formula & space group & functional & remark & electron effective mass [m_e] \\
\hline
La$_{2}$TaN$_{3}$O & Immm & r2SCAN meta-GGA & doubtful & 0.31 \\
SrZrSbPO$_{8}$ & Cm & AM05 & - & 0.90 \\